Simulation summary

- Hf5In2Al (I4/mmm): r2SCAN meta-GGA free-carrier plasma frequency 3.68 eV, rms band velocity at the Fermi level 3.74 ×10⁵ m/s, electrical resistivity times electron MFP 15.1 ×10⁻¹⁶ Ω m², minimum plasma frequency 2.61 eV, ωp,max 4.11 eV, ρλ product along the best axis 12.0 ×10⁻¹⁶ Ω m²
- Fe2Ga (Pnma): r2SCAN meta-GGA free-carrier plasma frequency 4.89 eV, rms band velocity at the Fermi level 5.28 ×10⁵ m/s, electrical resistivity times electron MFP 13.3 ×10⁻¹⁶ Ω m², minimum plasma frequency 4.71 eV, ωp,max 5.06 eV, ρλ product along the best axis 10.9 ×10⁻¹⁶ Ω m²
- Sr2ZnGe3 (P63/mmc): r2SCAN meta-GGA free-carrier plasma frequency 1.18 eV, rms band velocity at the Fermi level 3.81 ×10⁵ m/s, electrical resistivity times electron MFP 149 ×10⁻¹⁶ Ω m², minimum plasma frequency 0.75 eV, ωp,max 1.34 eV, ρλ product along the best axis 119 ×10⁻¹⁶ Ω m²
- YPdPtAl (P-6m2): r2SCAN meta-GGA free-carrier plasma frequency 4.70 eV, rms band velocity at the Fermi level 5.54 ×10⁵ m/s, electrical resistivity times electron MFP 14.0 ×10⁻¹⁶ Ω m², minimum plasma frequency 3.72 eV, ωp,max 5.13 eV, ρλ product along the best axis 12.1 ×10⁻¹⁶ Ω m²
- La3Mg4Cu4 (Immm): r2SCAN meta-GGA free-carrier plasma frequency 3.37 eV, rms band velocity at the Fermi level 3.65 ×10⁵ m/s, electrical resistivity times electron MFP 17.1 ×10⁻¹⁶ Ω m², minimum plasma frequency 3.00 eV, ωp,max 3.96 eV, ρλ product along the best axis 12.7 ×10⁻¹⁶ Ω m²
- Ca5Hg3 (I4/mcm): r2SCAN meta-GGA free-carrier plasma frequency 2.84 eV, rms band velocity at the Fermi level 3.50 ×10⁵ m/s, electrical resistivity times electron MFP 23.6 ×10⁻¹⁶ Ω m², minimum plasma frequency 2.70 eV, ωp,max 3.09 eV, ρλ product along the best axis 20.6 ×10⁻¹⁶ Ω m²
- Y2FeNi (Amm2): r2SCAN meta-GGA free-carrier plasma frequency 2.27 eV, rms band velocity at the Fermi level 2.71 ×10⁵ m/s, electrical resistivity times electron MFP 29.8 ×10⁻¹⁶ Ω m², minimum plasma frequency 1.16 eV, ωp,max 3.13 eV, ρλ product along the best axis 16.0 ×10⁻¹⁶ Ω m²
- PtInS (Pmn2_1): r2SCAN meta-GGA free-carrier plasma frequency 2.11 eV, rms band velocity at the Fermi level 3.73 ×10⁵ m/s, electrical resistivity times electron MFP 43.0 ×10⁻¹⁶ Ω m², minimum plasma frequency 1.72 eV, ωp,max 2.59 eV, ρλ product along the best axis 30.0 ×10⁻¹⁶ Ω m²
- Ba2PdTaO6 (Fm-3m): r2SCAN meta-GGA free-carrier plasma frequency 2.66 eV, rms band velocity at the Fermi level 5.49 ×10⁵ m/s, electrical resistivity times electron MFP 38.4 ×10⁻¹⁶ Ω m²
- Mg7Pd2Zn2 (C2/m): r2SCAN meta-GGA free-carrier plasma frequency 5.88 eV, rms band velocity at the Fermi level 9.36 ×10⁵ m/s, electrical resistivity times electron MFP 14.0 ×10⁻¹⁶ Ω m², minimum plasma frequency 5.30 eV, ωp,max 6.15 eV, ρλ product along the best axis 12.7 ×10⁻¹⁶ Ω m²
- Sc4TiTa3N8 (R-3m): r2SCAN meta-GGA free-carrier plasma frequency 6.06 eV, rms band velocity at the Fermi level 6.78 ×10⁵ m/s, electrical resistivity times electron MFP 9.61 ×10⁻¹⁶ Ω m², minimum plasma frequency 4.97 eV, ωp,max 6.53 eV, ρλ product along the best axis 8.37 ×10⁻¹⁶ Ω m²
- Sr5C4S (Cm): r2SCAN meta-GGA free-carrier plasma frequency 1.27 eV, rms band velocity at the Fermi level 2.07 ×10⁵ m/s, electrical resistivity times electron MFP 64.7 ×10⁻¹⁶ Ω m², minimum plasma frequency 0.74 eV, ωp,max 1.64 eV, ρλ product along the best axis 38.2 ×10⁻¹⁶ Ω m²
- Mg2Ag8Ga (C2/m): r2SCAN meta-GGA free-carrier plasma frequency 6.94 eV, rms band velocity at the Fermi level 11.0 ×10⁵ m/s, electrical resistivity times electron MFP 11.7 ×10⁻¹⁶ Ω m², minimum plasma frequency 6.59 eV, ωp,max 7.14 eV, ρλ product along the best axis 11.0 ×10⁻¹⁶ Ω m²
- Y4Ag3Au (P4/mmm): r2SCAN meta-GGA free-carrier plasma frequency 4.96 eV, rms band velocity at the Fermi level 6.43 ×10⁵ m/s, electrical resistivity times electron MFP 13.2 ×10⁻¹⁶ Ω m², minimum plasma frequency 4.74 eV, ωp,max 5.07 eV, ρλ product along the best axis 12.4 ×10⁻¹⁶ Ω m²
- DyZn5Al3 (I4/mmm): r2SCAN meta-GGA free-carrier plasma frequency 3.39 eV, rms band velocity at the Fermi level 5.68 ×10⁵ m/s, electrical resistivity times electron MFP 27.1 ×10⁻¹⁶ Ω m², minimum plasma frequency 3.14 eV, ωp,max 3.84 eV, ρλ product along the best axis 22.8 ×10⁻¹⁶ Ω m²
- La2Cu2In (Pbam): r2SCAN meta-GGA free-carrier plasma frequency 2.62 eV, rms band velocity at the Fermi level 2.84 ×10⁵ m/s, electrical resistivity times electron MFP 21.7 ×10⁻¹⁶ Ω m², minimum plasma frequency 2.07 eV, ωp,max 3.25 eV, ρλ product along the best axis 15.3 ×10⁻¹⁶ Ω m²
- La2Au4Zn3Ga (P-4m2): r2SCAN meta-GGA free-carrier plasma frequency 4.14 eV, rms band velocity at the Fermi level 4.77 ×10⁵ m/s, electrical resistivity times electron MFP 14.9 ×10⁻¹⁶ Ω m², minimum plasma frequency 3.23 eV, ωp,max 4.53 eV, ρλ product along the best axis 12.0 ×10⁻¹⁶ Ω m²
- Ga3Ge (Fm-3m): r2SCAN meta-GGA free-carrier plasma frequency 11.92 eV, rms band velocity at the Fermi level 15.7 ×10⁵ m/s, electrical resistivity times electron MFP 5.67 ×10⁻¹⁶ Ω m²
- YNiAl4Ge2 (R-3m): r2SCAN meta-GGA free-carrier plasma frequency 3.47 eV, rms band velocity at the Fermi level 7.47 ×10⁵ m/s, electrical resistivity times electron MFP 32.0 ×10⁻¹⁶ Ω m², minimum plasma frequency 2.62 eV, ωp,max 3.83 eV, ρλ product along the best axis 25.9 ×10⁻¹⁶ Ω m²
- Ca2IrGa (R3m): r2SCAN+rVV10 free-carrier plasma frequency 3.89 eV, rms band velocity at the Fermi level 5.09 ×10⁵ m/s, electrical resistivity times electron MFP 17.6 ×10⁻¹⁶ Ω m², minimum plasma frequency 3.72 eV, ωp,max 3.98 eV, ρλ product along the best axis 17.4 ×10⁻¹⁶ Ω m²
- Mo2Ru5SiB2 (P4/mbm): r2SCAN meta-GGA free-carrier plasma frequency 3.32 eV, rms band velocity at the Fermi level 3.16 ×10⁵ m/s, electrical resistivity times electron MFP 15.5 ×10⁻¹⁶ Ω m², minimum plasma frequency 2.40 eV, ωp,max 4.65 eV, ρλ product along the best axis 8.35 ×10⁻¹⁶ Ω m²
- SrTl2 (P6_3/mmc): r2SCAN meta-GGA free-carrier plasma frequency 2.58 eV, rms band velocity at the Fermi level 6.14 ×10⁵ m/s, electrical resistivity times electron MFP 47.8 ×10⁻¹⁶ Ω m², minimum plasma frequency 2.45 eV, ωp,max 2.65 eV, ρλ product along the best axis 47.3 ×10⁻¹⁶ Ω m²
- La2Pt4AsP3 (P-4m2): r2SCAN meta-GGA free-carrier plasma frequency 3.89 eV, rms band velocity at the Fermi level 6.60 ×10⁵ m/s, electrical resistivity times electron MFP 22.2 ×10⁻¹⁶ Ω m², minimum plasma frequency 2.44 eV, ωp,max 4.44 eV, ρλ product along the best axis 17.0 ×10⁻¹⁶ Ω m²
- HfCoNiCu (Pmmm): r2SCAN meta-GGA free-carrier plasma frequency 2.52 eV, rms band velocity at the Fermi level 4.69 ×10⁵ m/s, electrical resistivity times electron MFP 43.9 ×10⁻¹⁶ Ω m², minimum plasma frequency 2.19 eV, ωp,max 2.69 eV, ρλ product along the best axis 39.7 ×10⁻¹⁶ Ω m²